Crystal & Symmetry & System & observed & Theory & Remark & Electron affinity χ [eV] \\
\hline
hafnium oxide (HfO$_2$) & Pmn2$_1$ & (100) surface plane, film thickness 5.1 Å & HfO2 (phase not stated): electron affinity 2.5 eV & HSE12s & - & 2.00 \\
lead tin telluride (PbSn$_2$Te$_3$) & Immm & (010) surface plane, film thickness 6.3 Å & - & HSE06 & - & 3.18 \\
HLiTe & Pmc2$_1$ & (110) surface plane, film thickness 3.7 Å & - & PBEsol+D3(BJ) & - & 2.11 \\
CoITe & C2/m & isolated sheet, thickness of 3 layers & - & TM & - & 4.29 \\
CoF$_2$O$_6$S$_2$ & P$\bar{3}$ & isolated sheet, thickness of 2 layers & - & HSE06 & - & 3.28 \\
cesium potassium iodide (Cs$_2$KI$_3$) & - & (11$\bar{2}$0)-oriented slab, t$_{film}$ ≈ 10 Å, surface ∥ parent {110}_cubic, outermost Cs → Na & - & SG4 & - & 2.20 \\
lithium calcium bromide (Li$_2$CaBr$_4$) & C2/m & (110) surface plane, film thickness 8.1 Å & - & HSE06 & - & 2.19 \\
SbTeCl & - & sheet & - & PBEsol & doubtful & 3.94 \\
yttrium copper sulfide (YCuS$_2$) & P3m1 & (11$\bar{2}$0) surface plane, film thickness 3.9 Å & - & vdW-DF-cx & - & 2.87 \\
thallium mercury selenide (Tl$_2$HgSe$_2$) & Pbam & (010) surface plane, film thickness 5.7 Å & - & PBEsol & - & 3.73 \\
Hg5S2Te3 & I-4m2 & (100) surface, 6.7 Å film & - & r2SCAN & doubtful: the cell's symmetry or starting geometry may have kept it from a lower structure & 4.62 \\
Li2PdI6 & - & Na_Li in a sheet, 1-in-8 replacement & - & HSE06 & - & 5.27 \\
scandium gold oxide (Sc$_3$AuO$_6$) & P$\bar{1}$ & (100) surface plane, film thickness 12.7 Å & - & HSE06 & - & 2.93 \\
Li2HfBr6 & P-31m & sheet, 1 layer & - & HSE06+D3 & - & 3.55 \\
F$_2$O$_6$P$_2$Zr & - & neutral vacant F site in a sheet, 33-atom host supercell & - & r²SCAN+D3(BJ)-ATM & doubtful & 4.12 \\
CaGa$_2$N$_4$Si & I$\bar{4}$2m & (100) surface plane, film thickness 12.3 Å & - & HISS+SOC & - & 4.46 \\
zirconium sulfide (ZrS$_2$) & - & vanadium dopant on a Zr site in a sheet, 6.25% V-doped & - & HSE06 & doubtful & 5.58 \\
InAl2As3 & Pmn21 & (100) surface, 4.1 Å film & - & rev-vdW-DF2 & - & 3.60 \\
c-AsB & - & (110) surface plane, film thickness 16.9 Å & - & HSE06@PBE & - & 4.36 \\
ordered CdS$_{0.75}$Te$_{0.25}$ & R3m & (11$\bar{2}$0) surface plane, film thickness 4.2 Å & - & HISS+SOC & - & 3.32 \\
barytocalcite Ba$_{0.5}$Ca$_{0.5}$CO$_3$ & - & (010) surface plane, film thickness 7.8 Å & - & HSE06 & - & 1.47 \\
RbKAu2 & Amm2 & (010) surface, 4.7 Å film & - & PBEsol & - & 1.70 \\
ordered In$_{0.4}$Al$_{0.6}$P$_{0.2}$As$_{0.8}$ & Cm & (010) surface plane, film thickness 4.1 Å & - & r2SCAN & - & 3.53 \\
ordered In$_{0.6}$Ga$_{0.4}$As$_{0.8}$Sb$_{0.2}$ & R3m & (11$\bar{2}$0) surface plane, film thickness 4.2 Å & - & LDA & - & 3.81 \\